Calculated properties

Calculations on a Zn atom (bonded to 4 O; 3.67 Å from the defect) at an O vacancy holding one H (charge +1; as H on metal; the missing O was bonded to 2 In and 2 Zn; nearest metals Zn at 1.7 Å, In at 2.3 Å, Zn at 2.4 Å, In at 2.8 Å and Zn at 4.3 Å) in low-density a-InGaZnO4 model with ρ = 5.24 g·cm⁻³ with r2SCAN (remark: not checked against measurements; a learned potential made the glass; includes a lasting rearrangement of the glass; without the cell's charged background, about 0.2 eV higher per unit of positive charge; with the core hole its sign may differ) yield an initial-state zinc 1s core-electron binding energy minus its mean value in the film without defects of 0.67 eV and a change in the atom's initial-state Zn 1s binding energy on introducing the defect of 0.00 eV.